We ran r2SCAN meta-GGA on RbCrO<sub>2</sub> (rubidium chromium oxide) (space group R-3m) and found that its shear elastic modulus is 77 GPa and its elastic modulus (E) is 193 GPa.
We ran r2SCAN meta-GGA on La<sub>2</sub>BeB<sub>7</sub> (lanthanum beryllium boride) (space group P4bm) and found that its shear elastic modulus is 134 GPa and its elastic modulus (E) is 310 GPa.
We ran r2SCAN+rVV10 on In (space group P4<sub>1</sub>32) and found that its shear elastic modulus is 3 GPa and its elastic modulus (E) is 9 GPa. In the lab, In (I4/mmm) shows a Young's modulus of 11 GPa (293 K). In the lab, In (tetragonal, I4/mmm) shows a shear modulus of 3.8 GPa.
We ran r2SCAN meta-GGA on LuMnP (lutetium manganese phosphide) (space group Pnma) and found that its shear elastic modulus is 84 GPa and its elastic modulus (E) is 201 GPa.